[PBEsol ΔSCF on r²SCAN+rVV10 geometries] α-cristobalite SiO2(101) with 2.4 OSiMe3 and 2.4 OH per nm², C atom (in a molecule with no bond to the surface; bonded to H and 2 C; one of 5 alike) of intact adsorbed aniline, coverage 0.61 per nm² (remark: not checked against measurements; one of several forms of this termination): core-level C 1s binding-energy shift (relative to C bonded to H and 2 C in gaseous aniline, 1.39 and 1.40 Å from its heavy neighbours) = -0.80 eV